DFT results

At the rev-vdW-DF2 level, the band of the O-H stretch of weakly hydrogen-bonded OH bonded to Si (the higher in wavenumber of 2 such; 2 modes per cell) at the reacting site before the step O-H* + Si(nPr)Cl3 → O-Si(nPr)Cl2* + HCl on α-cristobalite SiO2(101) with 4.9 single silanols per nm² (1.6 nm² cell) (remark: not checked against measurements) shows an infrared intensity (per cell, field normal to the surface) of 6.0 km/mol.